constrained RPA (on r2SCAN's bands without spin) run on VO2(R) finished: Hund's coupling J in the frontier d bands by constrained RPA = 0.44 eV, ratio of the cost of moving an electron between two ions to its orbitals' spread by hopping = 1.24, ratio U/W of the frontier d bands by constrained RPA = 0.59, repulsion U in the frontier d bands by constrained RPA = 3.6 eV
constrained RPA (on r2SCAN's bands without spin) run on 2H-NbSe2 (P63/mmc) finished: Hund's coupling J in the frontier d bands by constrained RPA = 0.20 eV, ratio of the cost of moving an electron between two ions to its orbitals' spread by hopping = 0.22, ratio U/W of the frontier d bands by constrained RPA = 0.21, repulsion U in the frontier d bands by constrained RPA = 1.2 eV
constrained RPA (on r2SCAN's bands without spin) run on cubic perovskite BaMoO3 finished: Hund's coupling J in the frontier d bands by constrained RPA = 0.31 eV, ratio of the cost of moving an electron between two ions to its orbitals' spread by hopping = 0.68, ratio U/W of the frontier d bands by constrained RPA = 0.88, repulsion U in the frontier d bands by constrained RPA = 3.1 eV
constrained RPA (on r2SCAN's bands without spin) run on Ruddlesden-Popper Sr3Mo2O7 (I4/mmm) finished: Hund's coupling J in the frontier d bands by constrained RPA = 0.30 eV, ratio of the cost of moving an electron between two ions to its orbitals' spread by hopping = 0.76, ratio U/W of the frontier d bands by constrained RPA = 0.85, repulsion U in the frontier d bands by constrained RPA = 3.2 eV